Simulation summary

| crystal | system | functional | remark | result |
|---|---|---|---|---|
| pristine W(110) | MoOCl4 adsorbed on a full inhibitor layer of butylphosphonic acid (bound by BuPO3H2 → PC4H10O3* + ½ H2; 5.4 per nm²), 1.48 nm² cell | optB88-vdW//r2SCAN+rVV10 | not checked against measurements; the adsorbed precursor is ionized, so this holds only at about one per cell | molecular adsorption energy (negative if bound) -2.24 eV |
| pristine Ru(0001) | tris(dimethylamino)silane adsorbed on a full inhibitor layer of aniline (bound by aniline → C6H6N* + ½ H2; 1.9 per nm²), 1.57 nm² cell | rev-vdW-DF2//r2SCAN+rVV10 | not checked against measurements | molecular adsorption energy (negative if bound) -0.79 eV |
| transfer of AlCl3 from the crystal to the gas phase | layered structure, space group C2/m, 2 formula units per primitive cell | r2SCAN+rVV10//rev-vdW-DF2 | the same calculation in rev-vdW-DF2 missed its lab check on differences between like compounds | static sublimation energy (no vibrations) 136.5 kJ/mol; sublimation enthalpy at 298 K 132.2 kJ/mol |
| AlN (wurtzite), Er content 16.7% of cation sites | stress-free, one quasi-random Al40Er8N48 cell, single domain | GGA-PBEsol | the same calculation in r2SCAN+rVV10 missed its lab check | piezoelectric constant d33 11.3 pm/V; piezoelectric constant d31 -4.7 pm/V; piezoelectric constant d15 -4.0 pm/V; piezoelectric constant d33,f of a clamped film (along c) 7.08 pm/V |